Calculated properties

Task: estimate the r2SCAN result for NiCrTe₃ (space group R3̄).
Answer: first-neighbor distance r(Ni–Te) 2.63 Å and first-neighbor distance r(Cr–Te) 2.73 Å